Computed values

Zn4RbAs3 [P4/mmm, no. 123], neutral antisite As on the Zn sublattice, 32-atom cell, μi = μi(pure element)
functional: SevenNet-l3i5 (machine-learned potential)
formation energy: 1.05 eV

TiSiO4 (100) [Cmmm, no. 65], 12.5 Å thick film
functional: PBEsol
mean distance to the nearest neighbour: 1.785 Å
distance between the film's outermost nuclei: 12.07 Å
shortest distance between two atoms: 1.685 Å

ordered Ba0.2Sr0.8 [R-3m, no. 166], neutral missing Sr atom (next to 12 Sr), 35-atom supercell, Sr-rich conditions
functional: LAK
remark: doubtful: it includes the strain energy of another functional's geometry
formation energy: 1.13 eV

In2NP [R3m]
functional: PBEsol
lattice constant a: 3.818 Å
lattice constant c: 19.15 Å

BiNi2Y2Sb [R3m, no. 160]
functional: r2SCAN
electron effective mass: 0.74 m_e

Ga2O3, (0001) thin film, thickness of about 9 Å, with substitution of the outermost Ga by Y
functional: PBE
electron affinity: 1.14 eV

MoVLi2O4 (010) [C2/m, no. 12], 5.5 Å thick film
functional: LDA
remark: doubtful: it includes the strain energy of another functional's geometry
surface energy: 1.83 J/m2

TaAs [P-6m2], (11-20) surface, 6.8 Å film
functional: PBEsol
electron affinity: 4.48 eV

Al2GaInN4 [P3m1, no. 156], Zn replacing Ga, substituted fraction x = 1/4
functional: PBE
remark: doubtful
net spin moment of the cell: 0.000 μB
largest spin moment on one atom: 0.000 μB

CsBiF6, (11-20) film, about 8 Å thick
functional: PBEsol
lattice constant a: 5.376 Å
lattice constant b: 7.155 Å
mean distance to the nearest neighbour: 2.140 Å
height between the outermost atoms: 7.276 Å

MoWNb (010) [Fmm2, no. 42], 6.8 Å thick film
functional: PBEsol
remark: doubtful: it includes the strain energy of another functional's geometry
surface energy: 3.20 J/m2

HfGeSn2O8 [I-4m2]
functional: PBEsol
electron effective mass: 0.16 m_e